Relaxed structures from a DFT study of interstitial Cu at the Ga core of the Frank partial of vacancy type in GaAs (F-43m)

They can include metastable forms and reference structures, such as a clean host or a free molecule. Learned potentials proposed many of the starting structures, and made any amorphous part.

The defect in the dipole's cell (As308CuGa308, charge +1), relaxed in r2SCAN:
617
Lattice="21.3215 -21.2769 -1.8854 20.0624 21.2769 1.9412 0 0 16.0337" pbc="T T T"
As 23.968 -11.873 0.05
Ga 26.286 -11.043 0.028
As 26.286 -8.585 0.033
Ga 28.53 -7.62 0.007
As 33.031 -7.508 0.032
Ga 7.865 -6.635 0.043
As 28.506 -5.21 0.022
Ga 24.009 -4.542 0.041
As 7.916 -4.167 0.032
Ga 30.543 -3.881 0.033
As 35.365 -3.848 0.035
Ga 10.28 -3.614 -0.031
Ga 3.361 -2.954 0.03
As 24.104 -2.108 0.039
Ga 29.538 -1.694 0.043
Ga 26.361 -1.216 0.02
As 3.503 -0.47 0.042
As 37.72 -0.328 0.05
As 19.112 -18.33 0.093
Ga 21.502 -17.572 0.095
As 21.585 -15.111 0.073
Ga 23.942 -14.336 0.06
Ga 16.947 -14.088 0.08
As 17.001 -11.626 0.071
Ga 19.348 -10.942 0.065
Ga 12.427 -10.394 0.078
As 19.38 -8.494 0.063
As 12.446 -7.941 0.09
Ga 21.701 -7.751 0.053
Ga 14.815 -7.385 0.059
Ga 35.256 -6.426 0.05
As 21.71 -5.307 0.053
As 14.849 -4.955 0.061
Ga 17.195 -4.327 0.067
Ga 37.694 -2.833 0.055
As 17.251 -1.91 0.089
Cu 34.234 -1.662 0.101
Ga 19.564 -1.172 0.068
Ga 12.706 -0.596 0.095
Ga 14.959 2.112 0.217
As 12.604 1.735 0.873
Ga 9.47 7.55 1.785
As 7.356 6.177 1.938
As 14.093 7.644 1.924
As 9.522 10.007 1.875
As 16.309 11.013 1.95
Ga 11.678 11.281 1.911
Ga 27.458 -14.297 2.036
As 27.466 -11.796 2.041
Ga 29.678 -10.646 2.018
As 29.736 -8.184 2.034
Ga 25.148 -7.767 2.041
As 25.15 -5.316 2.042
Ga 27.406 -4.387 2.027
As 31.843 -4.351 2.044
As 4.507 -3.833 2.033
Ga 6.897 -3.164 2.034
As 27.73 -1.955 2.027
Ga 22.998 -1.246 2.049
As 7.175 -0.651 2.023
As 34.037 -0.197 2.03
Ga 4.818 0.319 2.022
Ga 38.973 0.469 2.05
Ga 31.834 1.064 2.016
As 22.989 1.181 2.045
Ga 25.293 1.96 2.034
As 4.97 2.819 2.011
As 32.141 3.526 2.019
Ga 7.377 3.602 2.018
Ga 34.528 4.064 2.04
As 25.299 4.366 2.023
As 18.539 4.521 2.043
Ga 27.641 4.937 2.021
Ga 20.826 5.303 2.026
As 34.649 6.542 2.018
As 27.721 7.369 2.006
As 20.845 7.742 1.993
Ga 30.096 7.881 2.01
Ga 23.158 8.482 1.997
Ga 16.338 8.57 1.962
As 30.121 10.335 2
As 23.187 10.925 1.982
Ga 25.526 11.609 1.989
Ga 18.614 11.856 1.964
As 25.562 14.056 1.978
As 18.642 14.315 1.955
Ga 20.983 15.104 1.966
As 21.052 17.565 1.958
As 22.682 -18.404 2.104
Ga 17.939 -17.481 2.095
As 25.117 -15.148 2.068
As 18.062 -15.005 2.082
Ga 20.425 -14.273 2.078
As 20.478 -11.811 2.068
As 13.545 -11.323 2.073
Ga 22.814 -11.043 2.057
Ga 15.899 -10.708 2.075
As 22.84 -8.586 2.054
As 15.923 -8.26 2.075
As 8.957 -7.559 2.056
Ga 18.27 -7.619 2.068
Ga 11.308 -6.958 2.064
Ga 31.866 -6.853 2.053
As 18.297 -5.183 2.072
As 11.325 -4.475 2.07
Ga 20.61 -4.452 2.06
Ga 13.735 -4.113 2.067
Ga 34.036 -3.179 2.079
As 20.693 -2.016 2.062
As 13.711 -1.719 2.075
Ga 16.088 -1.078 2.081
As 16.26 1.313 2.093
Ga 18.526 2.091 2.062
Ga 13.996 5.25 2.126
As 11.572 4.735 2.535
As 12.749 1.495 3.387
As 10.848 6.871 3.662
Ga 12.898 8.259 3.908
As 12.891 10.692 3.927
As 19.98 20.88 3.949
Ga 26.272 -11.043 4.047
As 26.276 -8.583 4.049
As 12.448 -7.93 4.046
Ga 28.505 -7.587 4.035
As 33.072 -7.494 4.05
As 28.493 -5.187 4.04
Ga 24.013 -4.545 4.05
Ga 3.36 -2.957 4.03
Ga 29.543 -1.691 4.001
As 3.505 -0.474 4.001
As 37.728 -0.354 4.049
Ga 1.17 0.401 3.998
As 30.533 0.508 4.033
As 26.401 1.156 4.045
Ga 15.045 2.106 4.028
As 8.555 2.611 4.046
As 35.616 3.053 4.031
Ga 3.752 3.652 3.997
As 28.73 4.125 4.044
As 21.915 4.454 4.037
Ga 31.112 4.506 4.045
Ga 24.219 5.196 4.044
Ga 17.433 5.34 4.046
As 31.206 6.958 4.021
Ga 33.57 7.498 4.025
As 24.27 7.626 4.002
As 17.44 7.773 3.987
Ga 26.608 8.283 3.989
Ga 19.735 8.582 3.998
As 26.64 10.716 3.987
As 19.749 11.032 3.976
Ga 29.013 11.26 4.002
Ga 15.134 11.74 3.958
Ga 22.075 11.797 3.983
As 15.157 14.224 3.958
As 22.121 14.254 3.973
Ga 24.475 14.971 3.984
Ga 17.475 15.122 3.952
As 17.52 17.596 3.951
Ga 19.89 18.403 3.96
As 19.106 -18.339 4.102
Ga 21.496 -17.579 4.107
As 21.579 -15.117 4.085
Ga 23.936 -14.341 4.075
Ga 16.942 -14.1 4.084
As 23.958 -11.877 4.064
As 17 -11.637 4.075
Ga 19.346 -10.947 4.073
Ga 12.434 -10.382 4.062
As 19.38 -8.498 4.07
Ga 21.702 -7.754 4.06
Ga 14.813 -7.365 4.085
Ga 7.857 -6.631 4.06
Ga 35.271 -6.3 4.069
As 21.713 -5.31 4.061
As 14.84 -4.93 4.094
Ga 17.191 -4.324 4.077
As 7.901 -4.159 4.064
Ga 30.543 -3.879 4.059
As 35.3 -3.76 4.08
Ga 37.659 -2.847 4.06
As 24.108 -2.111 4.053
As 17.251 -1.906 4.067
Ga 19.563 -1.166 4.057
Ga 26.368 -1.223 4.05
Ga 12.712 -0.789 4.135
Ga 8.249 0.111 4.148
Ga 35.394 0.518 4.063
As 19.564 1.263 4.092
Ga 21.861 2.02 4.051
As 15.173 4.498 4.087
Ga 10.269 -3.639 4.176
Ga 11.03 3.085 4.251
As 10.354 -1.221 4.816
Ga 28.613 1.835 4.802
Ga 9.559 7.313 5.787
As 9.595 9.863 5.834
As 7.346 6.142 5.902
As 13.996 7.512 5.941
Ga 11.685 11.283 5.93
Ga 27.493 -14.315 6.048
As 27.486 -11.808 6.037
Ga 29.713 -10.677 5.958
As 29.769 -8.196 6.006
Ga 31.885 -6.799 6.042
Ga 27.406 -4.378 6.049
As 31.888 -4.281 6.05
As 4.471 -3.848 6.043
As 27.755 -1.95 6.043
As 34.121 -0.336 6.047
Ga 4.669 0.339 6.031
Ga 31.929 0.886 6.035
Ga 25.223 1.917 6.04
As 4.953 2.821 6
As 32.149 3.423 6.027
Ga 7.377 3.596 6.018
Ga 34.521 4.029 6.037
As 25.341 4.345 6.029
Ga 27.667 5.069 6.026
Ga 20.808 5.292 6.042
As 34.647 6.516 6.026
As 27.707 7.465 6.013
As 20.857 7.734 5.999
Ga 30.101 7.898 6.019
Ga 16.251 8.501 5.983
Ga 23.167 8.484 6.003
As 30.129 10.348 6.009
As 23.187 10.925 5.99
As 16.286 10.965 5.968
Ga 25.531 11.59 5.997
Ga 18.592 11.838 5.975
As 25.561 14.042 5.991
As 18.626 14.304 5.964
Ga 20.971 15.096 5.972
As 21.048 17.559 5.966
As 22.691 -18.404 6.115
Ga 17.933 -17.484 6.102
As 25.135 -15.148 6.075
As 18.057 -15.006 6.09
Ga 20.418 -14.273 6.086
As 20.475 -11.811 6.078
As 13.535 -11.31 6.078
Ga 22.81 -11.042 6.068
Ga 15.896 -10.724 6.079
As 22.837 -8.584 6.065
As 15.924 -8.281 6.076
Ga 25.144 -7.763 6.054
As 8.971 -7.566 6.061
Ga 18.268 -7.625 6.075
Ga 11.356 -7.085 6.077
As 25.15 -5.312 6.055
As 18.293 -5.192 6.077
As 11.411 -4.659 6.084
Ga 20.605 -4.459 6.066
Ga 13.747 -4.009 6.101
Ga 6.838 -3.164 6.065
Ga 34.054 -2.951 6.065
As 20.666 -2.025 6.068
As 13.859 -1.566 6.143
Ga 22.976 -1.258 6.056
Ga 16.209 -1.035 6.088
As 6.926 -0.636 6.085
Ga 38.968 0.458 6.066
As 22.946 1.169 6.051
As 16.06 1.366 6.135
Ga 18.391 2.107 6.08
As 18.51 4.532 6.07
Ga 13.9 5.064 6.074
As 12.109 3.424 6.384
As 10.385 -1.185 7.342
Ga 28.613 1.836 7.275
As 10.705 6.851 7.844
Ga 12.831 8.184 7.938
As 12.876 10.647 7.939
Ga 26.286 -11.042 8.045
As 26.289 -8.584 8.05
Ga 28.534 -7.618 8.025
As 33.068 -7.467 8.049
As 28.512 -5.209 8.039
As 7.916 -4.166 8.049
Ga 10.28 -3.614 7.985
Ga 3.355 -2.954 8.047
Ga 26.369 -1.221 8.038
Ga 8.336 0.207 7.964
Ga 1.165 0.401 8.036
As 30.535 0.502 8.037
As 26.402 1.158 8.034
As 8.586 2.818 8.046
As 35.614 3.048 8.039
Ga 3.771 3.653 8.005
As 28.733 4.13 8.012
As 21.922 4.451 8.04
Ga 31.119 4.491 8.018
Ga 24.224 5.195 8.015
As 31.208 6.947 8.018
Ga 33.568 7.502 8.024
As 24.268 7.625 8.013
As 17.449 7.773 7.983
Ga 26.606 8.28 8.033
Ga 19.741 8.581 7.992
As 26.636 10.712 8.012
As 19.749 11.03 7.981
Ga 29.007 11.257 8.01
Ga 15.11 11.74 7.96
Ga 22.073 11.793 7.99
As 15.145 14.229 7.96
As 22.11 14.248 7.981
Ga 24.46 14.961 7.988
Ga 17.464 15.123 7.964
As 17.505 17.597 7.958
Ga 19.882 18.404 7.966
As 19.997 20.881 7.957
As 19.105 -18.338 8.107
Ga 21.494 -17.575 8.11
As 21.582 -15.114 8.089
Ga 23.94 -14.337 8.076
Ga 16.943 -14.095 8.093
As 23.967 -11.874 8.067
As 16.999 -11.632 8.087
Ga 19.345 -10.946 8.081
Ga 12.427 -10.394 8.092
As 19.378 -8.497 8.079
As 12.445 -7.941 8.105
Ga 21.699 -7.753 8.069
Ga 14.814 -7.386 8.075
Ga 7.864 -6.634 8.06
Ga 35.268 -6.271 8.069
As 21.709 -5.308 8.07
As 14.849 -4.956 8.078
Ga 24.008 -4.543 8.058
Ga 17.195 -4.327 8.083
Ga 30.552 -3.881 8.053
As 35.28 -3.74 8.067
Ga 37.637 -2.849 8.072
As 24.109 -2.109 8.056
As 17.251 -1.91 8.105
Ga 29.544 -1.697 8.052
Ga 19.565 -1.173 8.085
Ga 12.706 -0.596 8.112
As 3.498 -0.47 8.059
As 37.71 -0.354 8.066
Ga 35.361 0.519 8.063
As 19.571 1.257 8.053
Ga 21.866 2.017 8.055
As 15.114 4.514 8.117
Ga 17.389 5.342 8.08
Ga 14.959 2.111 8.234
Ga 10.732 4.344 8.161
As 12.604 1.735 8.889
Ga 9.472 7.56 9.802
As 14.095 7.643 9.941
As 9.531 10.019 9.892
Ga 11.683 11.318 9.929
Ga 29.684 -10.632 10.031
As 29.758 -8.167 10.047
Ga 27.408 -4.387 10.042
As 4.507 -3.833 10.048
As 27.736 -1.955 10.049
As 7.175 -0.651 10.04
Ga 4.817 0.319 10.037
Ga 25.295 1.958 10.047
As 4.97 2.82 10.026
As 32.151 3.485 10.039
Ga 7.378 3.605 10.034
Ga 34.535 4.036 10.038
As 25.299 4.364 10.038
Ga 27.641 4.936 10.034
Ga 20.825 5.303 10.042
As 7.359 6.18 9.955
As 34.649 6.522 10.03
As 27.721 7.368 10.02
As 20.845 7.743 10.009
Ga 30.098 7.876 10.022
Ga 23.158 8.482 10.013
Ga 16.338 8.573 9.98
As 30.121 10.331 10.014
As 23.186 10.926 9.999
As 16.309 11.016 9.968
Ga 25.525 11.609 10.005
Ga 18.613 11.862 9.981
As 25.561 14.056 9.994
As 18.636 14.32 9.973
Ga 20.977 15.104 9.983
As 21.045 17.564 9.976
As 22.683 -18.403 10.117
Ga 17.939 -17.482 10.11
As 25.118 -15.147 10.083
As 18.061 -15.006 10.096
Ga 20.425 -14.273 10.094
Ga 27.46 -14.293 10.051
As 20.478 -11.811 10.084
As 27.472 -11.791 10.056
As 13.545 -11.323 10.085
Ga 22.814 -11.043 10.073
Ga 15.898 -10.708 10.089
As 22.839 -8.586 10.07
As 15.923 -8.26 10.091
Ga 25.148 -7.767 10.055
As 8.957 -7.559 10.071
Ga 18.27 -7.619 10.084
Ga 11.308 -6.958 10.08
Ga 31.888 -6.799 10.054
As 25.151 -5.316 10.058
As 18.297 -5.184 10.088
As 11.325 -4.475 10.086
Ga 20.61 -4.452 10.076
As 31.889 -4.284 10.055
Ga 13.735 -4.113 10.083
Ga 6.897 -3.163 10.05
Ga 34.042 -2.935 10.055
As 20.694 -2.017 10.078
As 13.711 -1.719 10.092
Ga 23 -1.247 10.064
Ga 16.088 -1.078 10.097
As 34.06 -0.306 10.062
Ga 38.959 0.461 10.062
Ga 31.865 1.004 10.051
As 22.99 1.18 10.061
As 16.26 1.312 10.109
Ga 18.526 2.091 10.078
As 18.54 4.519 10.06
Ga 13.997 5.25 10.144
As 11.572 4.737 10.553
As 12.748 1.495 11.403
As 10.849 6.874 11.678
Ga 12.898 8.265 11.921
As 12.892 10.698 11.938
Ga 28.507 -7.586 12.039
Ga 30.545 -3.878 12.043
As 35.295 -3.748 12.044
Ga 3.36 -2.957 12.044
Ga 29.541 -1.692 12.047
As 3.505 -0.474 12.017
Ga 1.17 0.402 12.01
Ga 35.394 0.514 12.03
Ga 15.045 2.105 12.045
Ga 3.753 3.653 12.012
Ga 31.113 4.499 12.049
As 31.206 6.953 12.032
Ga 33.569 7.498 12.03
As 24.27 7.626 12.017
As 17.442 7.772 12.002
Ga 26.607 8.283 12.003
Ga 19.735 8.584 12.015
As 26.64 10.716 12.002
As 19.749 11.033 11.992
Ga 29.013 11.26 12.015
Ga 15.129 11.758 11.968
Ga 22.075 11.797 12
As 15.149 14.24 11.957
As 22.119 14.254 11.989
Ga 24.473 14.971 12
Ga 17.466 15.125 11.974
As 17.503 17.596 11.963
Ga 19.875 18.401 11.974
As 19.972 20.878 11.966
As 19.114 -18.332 12.117
Ga 21.504 -17.576 12.123
As 21.583 -15.114 12.101
Ga 23.939 -14.339 12.091
Ga 16.945 -14.094 12.096
As 23.96 -11.875 12.079
As 17.001 -11.632 12.091
Ga 26.273 -11.042 12.06
Ga 19.348 -10.944 12.088
Ga 12.434 -10.382 12.076
As 26.278 -8.582 12.062
As 19.381 -8.496 12.086
As 12.448 -7.93 12.061
Ga 21.703 -7.753 12.076
As 33.072 -7.489 12.054
Ga 14.813 -7.365 12.101
Ga 7.857 -6.631 12.075
Ga 35.269 -6.289 12.068
As 21.713 -5.309 12.078
As 28.495 -5.187 12.054
As 14.84 -4.93 12.111
Ga 24.013 -4.545 12.065
Ga 17.191 -4.324 12.093
As 7.901 -4.16 12.079
Ga 37.656 -2.847 12.083
As 24.108 -2.111 12.071
As 17.251 -1.906 12.083
Ga 19.563 -1.167 12.073
Ga 26.369 -1.224 12.059
As 37.729 -0.354 12.076
As 30.53 0.508 12.062
As 26.395 1.155 12.061
As 19.564 1.263 12.108
Ga 21.86 2.02 12.065
As 8.556 2.612 12.062
As 35.615 3.05 12.051
As 28.73 4.128 12.058
As 15.174 4.497 12.104
As 21.914 4.453 12.053
Ga 24.219 5.196 12.058
Ga 17.434 5.339 12.062
Ga 10.27 -3.639 12.193
Ga 12.712 -0.789 12.152
Ga 8.25 0.111 12.164
Ga 11.03 3.085 12.267
As 10.355 -1.221 12.832
Ga 28.605 1.84 12.812
Ga 9.559 7.314 13.802
As 9.595 9.864 13.848
As 7.346 6.142 13.917
Ga 11.684 11.286 13.939
Ga 29.709 -10.687 13.972
As 29.754 -8.209 14.018
Ga 31.868 -6.837 14.044
Ga 34.043 -3.117 14.04
Ga 4.67 0.34 14.046
As 4.953 2.821 14.016
As 32.142 3.449 14.049
Ga 7.378 3.596 14.034
Ga 34.513 4.056 14.031
As 25.339 4.347 14.044
Ga 27.665 5.073 14.039
As 34.646 6.534 14.037
As 13.996 7.512 13.953
As 27.706 7.469 14.028
As 20.858 7.734 14.015
Ga 30.099 7.902 14.028
Ga 16.251 8.5 13.995
Ga 23.168 8.483 14.02
As 30.129 10.35 14.022
As 23.188 10.925 14.006
As 16.287 10.965 13.973
Ga 25.531 11.589 14.013
Ga 18.593 11.838 13.992
As 25.561 14.042 14.007
As 18.626 14.304 13.981
Ga 20.971 15.096 13.989
As 21.048 17.559 13.976
As 22.695 -18.402 14.132
Ga 17.969 -17.453 14.118
As 25.135 -15.148 14.092
As 18.068 -14.983 14.107
Ga 20.43 -14.262 14.103
Ga 27.493 -14.317 14.064
As 20.48 -11.802 14.094
As 27.482 -11.811 14.052
As 13.536 -11.303 14.094
Ga 22.814 -11.037 14.084
Ga 15.898 -10.721 14.096
As 22.84 -8.58 14.081
As 15.925 -8.279 14.093
Ga 25.147 -7.761 14.068
As 8.972 -7.566 14.078
Ga 18.269 -7.624 14.092
Ga 11.357 -7.086 14.094
As 25.151 -5.31 14.071
As 18.293 -5.191 14.094
As 11.411 -4.66 14.1
Ga 20.605 -4.458 14.082
Ga 27.406 -4.378 14.062
As 31.853 -4.326 14.06
Ga 13.747 -4.009 14.118
As 4.471 -3.848 14.058
Ga 6.839 -3.165 14.081
As 20.665 -2.025 14.084
As 27.751 -1.949 14.066
Ga 22.974 -1.257 14.071
Ga 16.209 -1.035 14.105
As 6.926 -0.636 14.1
As 34.102 -0.271 14.086
Ga 38.982 0.467 14.079
Ga 31.903 0.926 14.072
As 22.942 1.169 14.067
Ga 25.217 1.918 14.054
Ga 18.391 2.106 14.097
As 18.51 4.532 14.087
Ga 13.9 5.063 14.089
Ga 20.809 5.292 14.059
As 13.859 -1.566 14.16
As 16.06 1.366 14.151
As 12.11 3.422 14.4
Ga 28.596 1.846 15.284
As 10.385 -1.185 15.359
As 10.705 6.849 15.859
As 12.875 10.642 15.948
Ga 8.336 0.206 15.98
Ga 3.774 3.653 16.022
As 28.727 4.137 16.028
Ga 31.108 4.52 16.032
Ga 24.224 5.195 16.032
As 31.203 6.968 16.033
Ga 33.566 7.511 16.04
As 24.268 7.625 16.03
As 17.449 7.773 15.998
Ga 12.831 8.18 15.951
Ga 19.742 8.58 16.008
As 26.636 10.712 16.029
As 19.75 11.028 15.997
Ga 29.007 11.257 16.027
Ga 15.114 11.724 15.968
Ga 22.074 11.792 16.007
As 15.152 14.217 15.953
As 22.112 14.247 15.997
Ga 24.462 14.96 16.004
Ga 17.471 15.121 15.985
As 17.522 17.598 15.969
Ga 19.897 18.406 15.979
As 20.006 20.883 15.973
Ga 1.172 0.404 16.052
As 30.508 0.514 16.058
Ga 35.418 0.681 16.085
As 26.392 1.162 16.051
As 19.57 1.257 16.071
Ga 21.865 2.018 16.073
As 8.586 2.818 16.062
As 35.631 3.153 16.052
As 15.114 4.514 16.133
As 21.923 4.451 16.057
Ga 17.389 5.343 16.096
Ga 26.606 8.28 16.05
Ga 10.732 4.341 16.177
